Computed values

Calculations on a (102)-oriented tetragonal Ga3 Ge1 K1 surface (I4mm, #107) with r2SCAN+rVV10 yield a surface energy of 0.74 J/m2. Calculations on a (111)-oriented monoclinic B2 Ni5 surface (C2/c, #15) (nonmagnetic calculation) with DFT (PBEsol) yield a surface energy of 2.63 J/m2. With DFT (r2SCAN), we obtain for a (110)-oriented cubic Co3 Ni1 Zr4 surface (Im-3m, #229) a surface energy of 1.85 J/m2. With r2SCAN+U, we obtain for a (100)-oriented tetragonal Mg24 Ni4 O32 Sr1 Zn3 surface (I4/mmm, #139) a surface energy of 0.98 J/m2. With r2SCAN+rVV10, we obtain for a (0001)-oriented trigonal Ge1 Li1 Sb1 Te3 surface (P3m1, #156) a surface energy of 0.40 J/m2. With DFT (r2SCAN), we obtain for a (111)-oriented monoclinic Ge2 Os1 surface (C2/m, #12) a surface energy of 1.46 J/m2. Calculations on a (310)-oriented orthorhombic Ag1 In1 Te3 Zn1 surface (C222₁, #20) with r2SCAN+rVV10 yield a surface energy of 0.40 J/m2. With DFT (r2SCAN), we obtain for a (001)-oriented tetragonal ordered Ga₀.₅Al₀.₅P surface (P-4m2, #115) a surface energy of 1.21 J/m2. With DFT (r2SCAN), we obtain for a (121)-oriented tetragonal Os1 Ta4 surface (I4/m, #87) a surface energy of 2.85 J/m2. With DFT (r2SCAN), we obtain for a (001)-oriented monoclinic Hf2 N3 Ti2 surface (C2/m, #12) a surface energy of 2.18 J/m2. With r2SCAN+rVV10, we obtain for a (001)-oriented tetragonal Bi1 Ca1 Zr1 surface (P4/nmm, #129) a surface energy of 0.54 J/m2. Calculations on a (001)-oriented monoclinic Cu8 Ge4 Mg4 N1 Te15 surface (Cm, #8) with DFT (r2SCAN) yield a surface energy of 0.36 J/m2.